Computed values

Formula & Space group & Case & Method & Remark & Formation energy [eV] \\
\hline
monoclinic CdZn2Se2Te & Cm & neutral vacancy on the selenium sublattice (next to 1 Cd and 3 Zn), 36-site supercell, all Δμ = 0 relative to the elemental phases & WC & doubtful: it includes the strain energy of another functional's geometry & 3.3 \\